wurtzite magnesium selenide (P6_3mc) by PBEsol, harmonic -> lowest Γ-point optical phonon frequency (PBEsol, negative if imaginary) 54 cm⁻¹, GGA-PBEsol frequency of the top Gamma-point phonon excluding the LO shift 288 cm⁻¹, PBEsol frequency of the softest cell-doubling mode (negative values denote imaginary modes) 42 cm⁻¹, most negative phonon frequency (PBEsol, 0 if no imaginary modes) 0 cm⁻¹, maximum phonon frequency (PBEsol) 335 cm⁻¹, ⟨ω_ph⟩ from PBEsol 185 cm⁻¹
orthorhombic GaAu2Na (Pnma), element: Na by PBEsol, harmonic -> lowest Γ-point optical phonon frequency (PBEsol, negative if imaginary) 8 cm⁻¹, GGA-PBEsol frequency of the top Gamma-point phonon excluding the LO shift 223 cm⁻¹, PBEsol frequency of the softest cell-doubling mode (negative values denote imaginary modes) 21 cm⁻¹, most negative phonon frequency (PBEsol, 0 if no imaginary modes) 0 cm⁻¹, maximum phonon frequency (PBEsol) 223 cm⁻¹, ⟨ω_ph⟩ from PBEsol 115 cm⁻¹